Crystal; Symmetry; System; experiment; Functional; Remark; Result
Zr4Fe2Pt2SbAs3; C2; -; -; MACE-MPA-0 (machine-learned potential); -; "polycrystalline shear modulus in the Voigt-Reuss-Hill approximation 51.15 GPa; polycrystalline Young's modulus (Hill) 137.8 GPa; highest Gamma-point phonon wavenumber of the calculated cell 253.1 cm⁻¹; formation energy referenced to the I-42d phases of Zr2FePtSb2 and Zr2FePtAs2 11.41 meV atom⁻¹; ν (Hill average) 0.347; longitudinal sound speed in the polycrystalline material 4.927 km s⁻¹"
Ga2O3; P63/mmc; neutral Ar interstitial, 40-atom cell; undoped Ga2O3 (β, C2/m): band gap = 4.8 eV (298 K); HSEsol; -; "calculated largest energy gap near the Fermi level 2.963 eV; calculated highest occupied to lowest unoccupied eigenvalue gap 2.963 eV"
SrTa3O6; R3m, No. 160; -; -; r²SCAN+SOC; -; electronic density of states near the Fermi level (within about 0.4 eV) 0.389 states/eV per atom
ordered Cd0.125Zn0.875Se0.125Te0.875; Pm, No. 6; point defect Zn_Te^{×} (site 6 of 7), 32-atom cell, μi = μi(pure element); -; HSE; doubtful: it includes the strain energy of another functional's geometry; E_f 3.4 eV
SrMg2Cu2Sn2; R-3m, No. 166; -; -; optB86b-vdW; doubtful: it includes the strain energy of another functional's geometry; E_form -0.3 eV/atom
Mo3Co2N; P4_132, No. 213; point defect Vac_Mo^{×}, 24 atoms/cell; -; r²SCAN; -; "electronic density of states near the Fermi level (within about 0.4 eV) 0.802 states/eV per atom; spin polarization near the Fermi level -32.89 %; net magnetic moment of the simulation cell (spin only) 13.09 Bohr magnetons; maximum site-projected spin moment 1.792 Bohr magnetons"
NaBa2Ni3O6; Fmmm, No. 69; point defect Vac_Ba^{×} (10-fold site), 24-atom cell, μi = μi(pure element); -; GGA-PBEsol; -; E_f 6.8 eV
Ru2Ga; P2_1/m, No. 11; -; -; HSE; -; electronic density of states near the Fermi level (within about 0.4 eV) 0.562 states/eV per atom
Ag7Cu3; P4mm, No. 99; (110) slab, 4.0 Å thick film; -; r²SCAN+SOC; doubtful: it includes the strain energy of another functional's geometry; surface energy σ 1.1 J m-2
ordered Hg0.5Zn0.5S; -; slab cut parallel to the (110) plane, film thickness ~8 Å, plane indexed on the ordered lattice; -; HSE; -; ionization energy 6.5 eV
ordered W0.5Mo0.5S0.25Se1.75; P3m1, No. 156; point defect Vac_Mo^{×} (next to 6 Se), 36 atoms/cell; -; r²SCAN+D3(BJ); -; "average outward displacement of the defect's nearest neighbors 0.000 Å; maximum host-atom displacement 0.021 Å"
Sr2Pd4As3; I-4m2, No. 119; -; -; PET-OMAD-S (machine-learned potential); without LO-TO splitting; highest phonon wavenumber at q = 0 (without LO–TO splitting) 272 cm⁻¹
TiSiO4; P2_1/c, No. 14; (001) slab, 9.5 Å thick film; -; LAK; doubtful: it includes the strain energy of another functional's geometry; surface energy σ 1.3 J m-2
Na3InCl6; R3; Pb substituting for Na (site 3 of 3), 1 in 9; -; DFT-LDA; -; "net magnetic moment of the simulation cell (spin only) 0.996 Bohr magnetons; maximum site-projected spin moment 0.258 Bohr magnetons"
ordered Hf0.25Zr0.75N; P4/mmm, No. 123; -; -; GGA-PBEsol; -; "electronic density of states near the Fermi level (within about 0.2 eV) 0.309 states/eV per atom; polycrystalline shear modulus in the Voigt-Reuss-Hill approximation 165.2 GPa; polycrystalline Young's modulus (Hill) 412.5 GPa; C11 481.7 GPa; C12 217.1 GPa; C13 116.1 GPa"
PtTe; R-3m; Zr substituting for Pt, 1 in 14; -; HSE; doubtful: it includes the strain energy of another functional's geometry; ΔE_sub -0.7 eV
Hf3S2Se3Te; Cm, No. 8; point defect Te_Se^{×} (site 1 of 3), 27 atoms/cell; -; rVV10; -; electronic density of states near the Fermi level (within about 0.4 eV) 0.154 states/eV per atom
ordered AlP0.4Sb0.6; I-4m2, No. 119; -; -; HSE12s; -; "calculated Eg (direct) 1.252 eV; orientationally averaged effective hole mass (harmonic average) 0.247 m0"
Rh2PdPtO4; P2/m, No. 10; -; -; HSE; -; calculated Eg 0.0 eV
Ti2Ir9Ni; P4/mmm, No. 123; point defect Ir_Ti^{×}, 48 atoms/cell; -; HISS; -; electronic density of states near the Fermi level (within about 0.4 eV) 0.541 states/eV per atom
ZrSn3S8; P3m1, No. 156; -; -; PET-MAD-S 1.6+D3(BJ) (machine-learned potential); -; bulk modulus 38 GPa
BeZnSe2; -; slab cut parallel to the (010) plane, ~8 Å thick ({110} of the parent cubic lattice), outermost Se replaced by Te; -; GGA-PBEsol; -; ionization energy 4.6 eV
NbW2Mo; Fm-3m, No. 225; -; -; HISS; -; bulk modulus 296 GPa
MgPb2S3; Immm, No. 71; point defect Vac_Pb^{×}, 30 atoms/cell; -; GGA-PBEsol; -; "calculated largest energy gap near the Fermi level 0.827 eV; calculated highest occupied to lowest unoccupied eigenvalue gap 0.000 eV"
Ti4GaGe7; C2, No. 5; point defect Vac_Ge^{×} (site 2 of 5), 48-atom cell, μi = μi(pure element); -; GGA-PBEsol; -; E_f 1.2 eV
MgPSe3; R-3, No. 148; 2D form, 1-layer slab; -; DFT-LDA; -; ionization energy 6.1 eV
LaY3Pd12; P4/mmm, No. 123; point defect Pd_i^{×}, 32 atoms/cell; -; r²SCAN+SOC; -; electronic density of states near the Fermi level (within about 0.4 eV) 0.380 states/eV per atom
CdSn2Se2S; I4/mmm, No. 139; -; -; r²SCAN+rVV10; -; "electronic density of states near the Fermi level (within about 0.4 eV) 0.075 states/eV per atom; formation energy referenced to the I4/mmm phases of CdSn2S3 and CdSn2Se3 4.953 meV atom⁻¹"
CoNiSi; Pnma, No. 62; (110) slab, 4.4 Å thick film; -; HSE03; doubtful: it includes the strain energy of another functional's geometry; surface energy σ 1.5 J m-2
ZrMoSi; Pnma, No. 62; (001) slab, 16.3 Å thick film; -; HSE; -; electronic density of states near the Fermi level (within about 0.2 eV) 0.441 states/eV per atom
ordered Na0.5Li0.5TiIrSn; P-4m2, No. 115; -; -; r²SCANh; -; "threshold energy for strong absorption (10 per micrometer) 2.279 eV; optical reflectivity at a wavelength of 589 nm 45.89 %; index of refraction at 589 nm 5.200; absorption index k at 589 nm 0.037; index of refraction at 193 nm 1.613; absorption index k at 193 nm 2.462"
VPt2SSe5; -; 2D form; -; HSE; -; "length of lattice vector a 3.611 Å; lattice parameter b 18.12 Å; vertical height h between the lowest and highest atoms 3.124 Å"